Simulation summary

[r²SCAN] SrMgCu2 (space group Pmmn): resistivity times mean free path along worst axis = 29.1 ×10⁻¹⁶ Ω m²
[r²SCAN] Sc4GaAlN2 (space group P-6m2): resistivity times mean free path along worst axis = 58.4 ×10⁻¹⁶ Ω m²
[r²SCAN] Y2AgC (space group R-3m): resistivity times mean free path along worst axis = 27.8 ×10⁻¹⁶ Ω m², spin polarisation of current = 32 %
[r²SCAN] LaMgCu2Zn2 (space group P-3m1): resistivity times mean free path along worst axis = 23.4 ×10⁻¹⁶ Ω m²
[r²SCAN] LiAcPd2Ge2 (space group P-3m1): resistivity times mean free path along worst axis = 19.4 ×10⁻¹⁶ Ω m²
[r²SCAN] Ba2Pt6ZnSi (space group R-3m): resistivity times mean free path along worst axis = 159 ×10⁻¹⁶ Ω m²
[r²SCAN] Ca2Mg2In2N (space group I41/amd): resistivity times mean free path along worst axis = 51.8 ×10⁻¹⁶ Ω m²
[r²SCAN] Bi2ZnRhO6 (space group R3): resistivity times mean free path along worst axis = 132 ×10⁻¹⁶ Ω m², spin polarisation of current = -98 %
[r²SCAN] Y4Ni3RuSi4 (space group P-4m2): resistivity times mean free path along worst axis = 41.5 ×10⁻¹⁶ Ω m², spin polarisation of current = 30 %
[r2SCAN+rVV10] LiAc6Si2S14 (space group P3): resistivity times mean free path along worst axis = 185 ×10⁻¹⁶ Ω m², spin polarisation of current = -50 %
[r²SCAN] Ca8Pt2Bi (space group C2/m): resistivity times mean free path along worst axis = 47.2 ×10⁻¹⁶ Ω m²
[r²SCAN] FeRh3Zn2 (space group P4/mmm): resistivity times mean free path along worst axis = 40.4 ×10⁻¹⁶ Ω m²
[r²SCAN] Ca4Pd2Cu (space group Cm): resistivity times mean free path along worst axis = 38.7 ×10⁻¹⁶ Ω m²
[r²SCAN] Y2Cu2Ga3 (space group C2/m): resistivity times mean free path along worst axis = 24.0 ×10⁻¹⁶ Ω m²
[r²SCAN] Zr4NiGe (space group P4/mcc): resistivity times mean free path along worst axis = 25.6 ×10⁻¹⁶ Ω m², spin polarisation of current = 5 %
[r²SCAN] PdPt2B (space group Pnma): resistivity times mean free path along worst axis = 21.6 ×10⁻¹⁶ Ω m²
[r²SCAN] Gd2Rh2Cd (space group Immm): resistivity times mean free path along worst axis = 20.2 ×10⁻¹⁶ Ω m², spin polarisation of current = -18 %
[r²SCAN] Hf2Ni9Cu (space group P4/mmm): resistivity times mean free path along worst axis = 41.1 ×10⁻¹⁶ Ω m², spin polarisation of current = 6 %
[r²SCAN] SrPt5Al2 (space group Immm): resistivity times mean free path along worst axis = 25.8 ×10⁻¹⁶ Ω m²
[r²SCAN] YCuGa6 (space group P4/mmm): resistivity times mean free path along worst axis = 35.4 ×10⁻¹⁶ Ω m²
[r²SCAN] BaPt3GeSi (space group Cmcm): resistivity times mean free path along worst axis = 31.2 ×10⁻¹⁶ Ω m²
[r²SCAN] Ir4Ge5 (space group P21/m): resistivity times mean free path along worst axis = 80.5 ×10⁻¹⁶ Ω m²
[r²SCAN] Sc3ZrN4 (space group Cmmm): resistivity times mean free path along worst axis = 17.7 ×10⁻¹⁶ Ω m²
[r²SCAN] Sr3Cu2Sn7 (space group Cmmm): resistivity times mean free path along worst axis = 44.2 ×10⁻¹⁶ Ω m²
[r²SCAN] La4Ni3RuSi4 (space group P-4m2): resistivity times mean free path along worst axis = 51.3 ×10⁻¹⁶ Ω m², spin polarisation of current = -3 %
[r²SCAN] MgNi5P (space group P4/mmm): resistivity times mean free path along worst axis = 16.1 ×10⁻¹⁶ Ω m², spin polarisation of current = 0.0 %
[r2SCAN+rVV10] AuNb2S6 (space group C2/m): resistivity times mean free path along worst axis = 505 ×10⁻¹⁶ Ω m²
[r²SCAN] Mg3PdPt2Ga3 (space group P-62m): resistivity times mean free path along worst axis = 14.4 ×10⁻¹⁶ Ω m²
[r²SCAN] LaIr3Al2 (space group P6/mmm): resistivity times mean free path along worst axis = 23.5 ×10⁻¹⁶ Ω m²
[r²SCAN] TaNb12Sb3 (space group Pmmm): resistivity times mean free path along worst axis = 36.1 ×10⁻¹⁶ Ω m²
[r²SCAN] SrCu2Zn2 (space group I4/mmm): resistivity times mean free path along worst axis = 15.9 ×10⁻¹⁶ Ω m²
[r²SCAN] Ca2Pd3AuSb4 (space group P-4m2): resistivity times mean free path along worst axis = 30.2 ×10⁻¹⁶ Ω m²